First-principles data

We ran hybrid DFT (HSE06) on BaLa3 (space group P4/mmm) and found that its D(E) averaged from about 0.2 eV below to about 0.2 eV above EF is 1.398 states/eV per atom and its mean carrier speed at the Fermi energy is 3.059 10⁵ m/s.
When Hf2InN (space group R-3m) is calculated with DFT (r2SCAN), the D(E) averaged from about 0.2 eV below to about 0.2 eV above EF is 0.351 states/eV per atom, the mean carrier speed at the Fermi energy is 5.025 10⁵ m/s, the direction-averaged Drude plasma frequency is 4.283 eV, the bare in-plane plasma frequency ωp,ab is 4.376 eV, the ωp ∥ c is 4.091 eV and the bulk resistivity × MFP, directional mean is 16.68 10⁻¹⁶ Ω m².
We ran mBEEF on Sc2AsO2 (space group I4/mmm) and found that its D(E) averaged from about 0.2 eV below to about 0.2 eV above EF is 0.123 states/eV per atom.
We ran vdW-DF3-opt2 on YRhAuAg (space group Pmmm) and found that its D(E) averaged from about 0.2 eV below to about 0.2 eV above EF is 0.122 states/eV per atom.